Simulation summary

1. Sb2TeSe2 (P-3m1): r2SCAN+rVV10 formation energy per atom -0.19 eV/atom
2. triclinic K5CuO4 (100) surface (P-1): r2SCAN+U E_surf 0.35 J/m²
3. cubic ScRu3C (Pm-3m): r2SCAN, with independent particles film extinction coefficient at 365 nm 3.76, film n at 365 nm 3.81
4. half-Heusler MgAuSn (F-43m): phonons alone in r2SCAN, at 300 K electron mean free path at 300 K 16.7 nm
5. tetragonal La5GaSe4 (I4/m): r2SCAN meta-GGA phonon-limited resistivity at 300 K along the most conductive direction (r2SCAN, with any spin-orbit correction) 30.24 μΩ·cm
6. monoclinic Cs2ZnSnTe4 (C2/c): HSE06 hybrid DFT theoretical E_g 1.33 eV
7. monoclinic Ca2FeOsO6 (Cm): r2SCAN+U formation energy per atom -2.30 eV/atom
8. Au3TaTe4 (P-43m), temperature: 600, bands: hse06, carriers: electrons, doping: 19: strained cells' levels (r2SCAN, without spin-orbit coupling) electron DP constant 0.9 eV
9. columbite MgNb2O6 (010) surface: r2SCAN meta-GGA E_surf 1.05 J/m²
10. orthorhombic MoO2F (Imma): r2SCAN meta-GGA spectral width of the transparent region above the lowest plasmon frequency 0.81 eV, width of the photon-energy range with indefinite permittivity 0.57 eV, C* value in CIELAB colour space 61, CIE 1976 lightness (L*) 75, a* (+ red, − green) 7, color coordinate b* 60
11. tetragonal Hf2CN (P4/mmm): r2SCAN meta-GGA rms Fermi velocity 9.75 10⁵ m/s, ħω_p,a 6.41 eV, plasma frequency along the b axis 6.41 eV, ω_p,c 6.85 eV
12. orthorhombic MgIn2SnO6 (Ibca): HSE06 hybrid DFT magnetic moment 0.00 Bohr magnetons per atom
13. monoclinic BaIn4Se7 (Pc), temperature: 300: HSE06 hybrid DFT highest principal lattice thermal conductivity at 300 K from the Peierls–Boltzmann equation with the HSE06 hybrid functional 0.42 W/m·K, directionally averaged lattice thermal conductivity κ_L of the isotopically pure crystal at 300 K from the HSE06 phonon BTE 0.37 W/m·K, τ_4ph⁻¹/τ_tot⁻¹ for heat-carrying phonons at T = 300 K (HSE06, Boltzmann equation) 18.0 %, phonon mean-free-path at a normalised accumulated thermal conductivity of 0.5 at 300 K (Peierls–Boltzmann equation, HSE06) 12.6 nm, HSE06 lattice thermal conductivity in the a direction at 300 K from the phonon BTE 0.41 W/m·K, lattice thermal conductivity along the b axis at 300 K from the Boltzmann transport equation with HSE06 0.35 W/m·K
14. AgAlP2S6 (P-31c), (0001) surface: r2SCAN+rVV10 valence band maximum below the vacuum level 6.07 eV
15. tetragonal BaCu2O2 (I41/amd): r2SCAN+U bulk modulus K 76 GPa
16. monoclinic MgPdO3 (001) surface (P21/c): r2SCAN+rVV10 valence band maximum below the vacuum level 6.03 eV